DFT results

r²SCAN predicts that monoclinic Ga4Y3Ge2 (space group C2/m, no. 12) has a unscreened plasma energy of free electrons of 3.83 eV, a least unscreened plasma energy over polarisations of 3.64 eV, a lowest plasmon of 14.74 eV, a sunlight absorbed by an opaque piece of 48 %, a daylight through a 10 nm film of 21 % and a width of hyperbolic range of 0.00 eV.